Crystal	Case	Theory	Remark	Result
ZrO2 on Al2O3 (both amorphous)	Zr atom (bonded to 5 O at 2.01 to 2.12 Å; 3.6 Å from the defect's centre; 0.8 Å into the amorphous ZrO2 from the interface) at an O vacancy (charge +2; 4.1 Å into the amorphous ZrO2 from the interface) in a stack	r2SCAN ΔSCF on HSE06 geometries	atoms' shifts narrowly missed their lab check; one small model of the interface; includes a wider rearrangement of the stack	core-level Zr 3d binding-energy shift (relative to the mean line inside the amorphous ZrO2 without the defect) 0.63 eV
amorphous SiO2 with an orthorhombic Hf0.5Zr0.5O2(100) overlayer	Zr atom (bonded to 7 O at 1.99 to 2.71 Å; 6.9 Å from the defect's centre; 1.3 Å into the orthorhombic Hf0.5Zr0.5O2 from the interface) at interstitial H (charge +1; 1.0 Å into the amorphous SiO2 from the interface) in a stack	r2SCAN ΔSCF on HSE06 geometries	atoms' shifts narrowly missed their lab check; one small model of the interface; the alloy is an ordered stand-in	core-level Zr 3d binding-energy shift (relative to the mean line inside the orthorhombic Hf0.5Zr0.5O2 without the defect) 0.30 eV